NiPt2Ru5 [R-3m, no. 166]
functional: DFT-r2SCAN
net magnetic moment μ: 0.5 μ_B/atom

ordered Zr0.5Ti1.5B [P-1, no. 2]
functional: DFT-r2SCAN
longest Zr–neighbour distance in the first coordination sphere: 2.540 angstrom